ωB97X-D3(BJ) run on gaseous Bi(vinyl), name: vinylbismuth finished: distance from the bismuth centre to a ligand carbon atom = 2.201 angstrom